{"compound": "4H-SiC", "system": "B_Si–F_C pair, 4H polytype, charge +1, spin 1/2, on the hexagonal site of Si and the quasi-cubic site of C, about C1 symmetry, nucleus: Si with 4 C at 1.88 to 1.89 Å, 2.9 Å from the atom with the most spin", "method": "PBEsol on HSE06 geometries", "remark": "this charge is never the stable one; rough, as it's sensitive to the k-mesh; the isotropic part lacks core polarization", "A_iso(²⁹Si) [MHz]": -48.8, "anisotropic ²⁹Si hyperfine constant b (A∥ = a + 2b) [MHz]": -1.72}
{"compound": "zinc-blende Si0.5Ge0.5", "system": "Zn_i defect, an ordered alloy, charge +1, spin 1/2, about Td symmetry, nucleus: Si with 4 Ge at 2.40 Å, 7.22 Å from the atom with the most spin, mean of 4 alike", "method": "DD-PBE0 on HSE06 geometries", "remark": "the isotropic part lacks core polarization", "A_iso(²⁹Si) [MHz]": -5.50, "anisotropic ²⁹Si hyperfine constant b (A∥ = a + 2b) [MHz]": 0.00}
{"compound": "α-quartz SiO2", "system": "Zr_Si–Li_i pair, charge 0, spin 1/2, about C2 symmetry, nucleus: Si with 4 O at 1.59 to 1.62 Å, 3.2 Å from the atom with the most spin, mean of 2 alike", "method": "r2SCAN on HSE06 geometries", "remark": "the isotropic part lacks core polarization", "A_iso(²⁹Si) [MHz]": -1.71, "anisotropic ²⁹Si hyperfine constant b (A∥ = a + 2b) [MHz]": -0.34}
{"compound": "Si", "system": "S_Si–Sb_Si pair, charge 0, spin 1/2, about C3v symmetry, nucleus: Si with 4 Si at 2.35 to 2.37 Å, 3.75 Å from the atom with the most spin, mean of 6 alike", "method": "HSE06 hybrid DFT", "remark": "the cell is far too small for this state; the isotropic part lacks core polarization", "A_iso(²⁹Si) [MHz]": -16.1, "anisotropic ²⁹Si hyperfine constant b (A∥ = a + 2b) [MHz]": -0.75}